Computed values

crystal	symmetry	method	formation energy per atom [eV per atom]
hexagonal ordered Mg0.5Zn1.5Pt	No. 191	PET-OMat-S (machine-learned potential)	-0.48